{"compound": "tetragonal CuO2Sn", "space_group": "P4mm", "method": "PBE+D3(BJ)", "DOS within ~0.2 eV of E_F [states/eV per atom]": 0.407, "average band velocity magnitude at E_F [10⁵ m/s]": 3.424}